Calculated properties

Calculations on bis(cyclopentadienyl)ruthenium adsorbed on a full inhibitor layer of acetic acid (bound by AcOH → C2H3O2* + ½ H2; 5.6 per nm²) on bare TiN(100) (1.78 nm² cell, gas at 10 Pa) with transition-state theory on rev-vdW-DF2//r2SCAN+rVV10 (remark: not checked against measurements; with estimated vibrations) yield a log10(equilibrium coverage) of the molecularly adsorbed species at 250 °C, as a fraction of sites and with reactions neglected of -9.3.

With transition-state theory on optB88-vdW//r2SCAN+rVV10, we obtain for bis(ethylcyclopentadienyl)ruthenium adsorbed on a full inhibitor layer of (diethylamino)trimethylsilane (bound by SiMe3(NEt2) + H* → SiC3H9* + C4H11N; 2.8 per nm²), less one molecule per cell, on a-SiO2 (4.1 OH/nm²) (1.45 nm² cell, gas at 10 Pa) (remark: not checked against measurements; one patch of a glass that a learned potential made; the slab has a lower form; with estimated vibrations) a log10(equilibrium coverage) of the molecularly adsorbed species at 250 °C, as a fraction of sites and with reactions neglected of -4.6.

Calculations on bis(ethylcyclopentadienyl)ruthenium adsorbed on a full inhibitor layer of bis(dimethylamino)dimethylsilane (bound by SiMe2(NMe2)2 + H* → SiC4H12N* + C2H7N; 3.1 per nm²), less one molecule per cell, on amorphous Ta2O5 with 4.7 OH per nm² (1.27 nm² cell, gas at 10 Pa) with transition-state theory on rev-vdW-DF2//r2SCAN+rVV10 (remark: not checked against measurements; one patch of a glass that a learned potential made; the slab has a lower form; with estimated vibrations) yield a log10(equilibrium coverage) of the molecularly adsorbed species at 250 °C, as a fraction of sites and with reactions neglected of -8.7.

With transition-state theory on r2SCAN+rVV10, we obtain for (tert-butyl)phosphine adsorbed on bare Si(100), with buckled dimers (p(2×2)) (1.18 nm² cell, gas at 10 Pa) a log10(equilibrium coverage) of the molecularly adsorbed species at 250 °C, as a fraction of sites and with reactions neglected of 0.0.

With transition-state theory on r2SCAN+rVV10, we obtain for MoOCl4 adsorbed on a full inhibitor layer of pyridine (bound by pyridine → C5H4N* + ½ H2; 4.7 per nm²) on bare W(110) slab (1.48 nm² cell, gas at 10 Pa) (remark: not checked against measurements; each molecule is taken to wait as the bound ion; the adsorbed precursor is ionized, so this holds only at about one per cell; with estimated vibrations) a log10(equilibrium coverage) of the molecularly adsorbed species at 400 °C, as a fraction of sites and with reactions neglected of 0.0.

With transition-state theory on r2SCAN+rVV10, we obtain for H2 adsorbed on amorphous Si3N4 surface with 4.3 NH2 and 4.3 NH groups per nm² after MoCl5 reacts with N-H* to form N-MoCl4* and release HCl (1.16 nm² cell, gas at 10 Pa) (remark: not checked against measurements; one patch of a glass that a learned potential made; the precursor's own reaction is doubtful; the slab has a lower form) a log10(equilibrium coverage) of the molecularly adsorbed species at 250 °C, as a fraction of sites and with reactions neglected of -7.5.

With transition-state theory on rev-vdW-DF2//r2SCAN+rVV10, we obtain for SnCl4 adsorbed on a-HfO2 (6.7 OH/nm²) (1.19 nm² cell, gas at 10 Pa) (remark: not checked against measurements; one patch of a glass that a learned potential made) a log10(equilibrium coverage) of the molecularly adsorbed species at 250 °C, as a fraction of sites and with reactions neglected of 0.0.

With transition-state theory on optB88-vdW//r2SCAN+rVV10, we obtain for (benzene)(1,3-cyclohexadiene)ruthenium adsorbed on a full inhibitor layer of butanethiol (bound by BuSH → C4H9S* + ½ H2; 5.7 per nm²) on bare Ru(0001) slab (1.57 nm² cell, gas at 10 Pa) (remark: not checked against measurements; with estimated vibrations) a log10(equilibrium coverage) of the molecularly adsorbed species at 250 °C, as a fraction of sites and with reactions neglected of -8.2.

With transition-state theory on optB88-vdW//r2SCAN+rVV10, we obtain for MoCl5 adsorbed on a full inhibitor layer of butylphosphonic acid (bound by BuPO3H2 + OH* → PC4H10O3* + H2O; 5.4 per nm²), less one molecule per cell, on a-Al2O3 (7.2 OH/nm²) (1.11 nm² cell, gas at 10 Pa) (remark: not checked against measurements; one patch of a glass that a learned potential made; the reference layer relaxed to a lower form; the slab has a lower form; with estimated vibrations) a log10(equilibrium coverage) of the molecularly adsorbed species at 400 °C, as a fraction of sites and with reactions neglected of -4.8.

Calculations on Mo(CO)6 adsorbed on a full inhibitor layer of trimethoxy(propyl)silane (bound by Si(nPr)(OMe)3 → SiC5H13O2* + CH2O* + ½ H2; 2.0 per nm²) on bare Mo(110) (1.54 nm² cell, gas at 10 Pa) with transition-state theory on r2SCAN+rVV10 (remark: not checked against measurements; with estimated vibrations) yield a log10(equilibrium coverage) of the molecularly adsorbed species at 250 °C, as a fraction of sites and with reactions neglected of -8.0.

With transition-state theory on optB88-vdW//r2SCAN+rVV10, we obtain for tetrakis(dimethylamido)hafnium adsorbed on a full inhibitor layer of (dimethylamino)trimethylsilane (bound by SiMe3(NMe2) + H* → SiC3H9* + C2H7N; 2.5 per nm²), less one molecule per cell, on amorphous RuO2 film on Ru(0001) bearing 3.8 OH/nm² (model of the native oxide on Ru) (1.57 nm² cell, gas at 10 Pa) (remark: not checked against measurements; its electronic state is in doubt; one patch of a glass that a learned potential made; with estimated vibrations) a log10(equilibrium coverage) of the molecularly adsorbed species at 250 °C, as a fraction of sites and with reactions neglected of -4.0.

Calculations on tricarbonyl(trimethylenemethane)ruthenium adsorbed on a full inhibitor layer of aniline (bound by aniline + OH* → C6H6N* + H2O; 2.3 per nm²), less one molecule per cell, on hydroxylated m-ZrO2(-111) with 4.5 × 10¹⁴ bridging OH/cm² (1.33 nm² cell, gas at 10 Pa) with transition-state theory on HSE06-D3(BJ)//r2SCAN+rVV10 (remark: not checked against measurements; with estimated vibrations) yield a log10(equilibrium coverage) of the molecularly adsorbed species at 250 °C, as a fraction of sites and with reactions neglected of -2.5.

Calculations on HfCl4 adsorbed on a full inhibitor layer of pyridine (bound by pyridine + H* → C5H6N*; 1.4 per nm²), less one molecule per cell, on a-TiO2 (4.1 OH/nm²) (1.46 nm² cell, gas at 10 Pa) with transition-state theory on r2SCAN+rVV10 (remark: not checked against measurements; one patch of a glass that a learned potential made; with estimated vibrations) yield a log10(equilibrium coverage) of the molecularly adsorbed species at 250 °C, as a fraction of sites and with reactions neglected of 0.0.

Calculations on HfCl4 adsorbed on a full inhibitor layer of diethyl sulfide (bound by Et2S → C4H9S* + ½ H2; 2.7 per nm²) on bare Cu(111) (1.48 nm² cell, gas at 10 Pa) with transition-state theory on r2SCAN+rVV10 (remark: not checked against measurements; the inhibitors move aside, over an unknown barrier; with estimated vibrations) yield a log10(equilibrium coverage) of the molecularly adsorbed species at 250 °C, as a fraction of sites and with reactions neglected of -2.6.

Calculations on bis(acetylacetonato)dicarbonylruthenium adsorbed on amorphous MoO3 with an OH density of 4.1 nm⁻², as a model of native Mo oxide (1.46 nm² cell, gas at 10 Pa) with transition-state theory on rev-vdW-DF2//r2SCAN+rVV10 (remark: not checked against measurements; one patch of a glass that a learned potential made) yield a log10(equilibrium coverage) of the molecularly adsorbed species at 250 °C, as a fraction of sites and with reactions neglected of -6.4.